DFT results

When Co$_2$Al$_2$Si (P$\bar{3}$m1) is calculated with HISS, the mean atomic volume is 12 Å³/atom.
When ordered Cd$_{0.375}$Hg$_{0.25}$Zn$_{0.375}$S (P3m1) is calculated with optB88-vdW, the electron effective mass is 0.09 mₑ.
We ran r2SCAN on Au$_3$Rh (Pm$\bar{3}$m) and found that its Fermi velocity averaged over the Fermi surface is 3.948 10⁵ m/s.
We ran LDA on Li$_2$AgAsS$_4$ (I$\bar{4}$2m) and found that its mean atomic volume is 20 Å³/atom.